We ran SevenNet-0 (machine-learned potential) on intermetallic Cu₅NiSn₂ (Pmm2, No. 25) and found that its minimum optical phonon frequency ω_min at the Γ point (imaginary modes negative) is 68.10 cm-1. We ran PET-MAD-S 1.6 (machine-learned potential) on the cadmium mercury zinc selenide CdHgZnSe₃ (P3m1, No. 156) and found that its VRH shear modulus G is 17.70 GPa, its isotropic Young's modulus in the Voigt–Reuss–Hill (VRH) scheme is 47.58 GPa, its single-crystal elastic constant C11 is 76.01 GPa, its single-crystal elastic constant C12 is 37.26 GPa, its single-crystal elastic constant C13 is 34.90 GPa and its single-crystal elastic constant C33 is 92.82 GPa.